Task: estimate the SG4 result for the point defect Bᵢ× in MgY₃Pd₄ (P4/mmm) (32-atom cell).
Answer: average DOS within approximately ±0.4 eV of the Fermi level 0.531 states/eV per atom